First-principles data

amorphous mixed oxide of indium, gallium and zinc in the atomic proportions 4:1:1, O atom (bonded to 3 In and 1 Ga at 1.89 to 2.40 Å), no defects, quench #6
functional: HSE06 on r2SCAN geometries
remark: such values missed their lab check; a learned potential made the glass
¹⁷O quadrupole coupling C_Q (eQV_zz/h): -5.67 MHz

amorphous mixed oxide of indium, gallium and zinc in the atomic proportions 1:4:1, O atom (bonded to 1 In, 2 Ga and 1 Zn; 3.63 Å from the defect) at an O vacancy (charge 0; the missing O was bonded to 1 In, 1 Ga and 1 Zn; nearest metals In at 2.3 Å, Zn at 2.3 Å, Ga at 2.6 Å, Ga at 2.6 Å and Zn at 3.2 Å)
functional: r²SCAN
remark: such values missed their lab check; a learned potential made the glass; it may ionize in a larger cell; includes a lasting rearrangement of the glass
¹⁷O quadrupole coupling C_Q (eQV_zz/h): 3.70 MHz
electric-field-gradient (EFG) asymmetry η: 0.78